O_i near the a-Al2O3/a-In3GaZn2O8 interface, 2.5 Å into the amorphous In3GaZn2O8 from interface 2, bonded to 1 Ga + 2 In + 1 Zn at charge +1, bonded to 3 In + 1 Zn at charge -2 by r2SCAN (remark: one site in one model; a metastable level in HSE06; the glass itself may hold the carrier; not converged with the cell's size; the same calculation in HSE06 missed its lab check) => transition level above valence band of amorphous In3GaZn2O8 (-1/-2) 0.61 eV